Calculated properties

- GeCrTe$_3$, two-dimensional crystal: MS2 calculated band gap 0.34 eV
- ordered Sn$_{0.3}$Ge$_{0.4}$Si$_{0.3}$ [Cm, No. 8], +3% (11$\bar{2}$0) biaxial strain, out-of-plane dimension fixed: DFT (PBEsol) calculated band gap 0.00 eV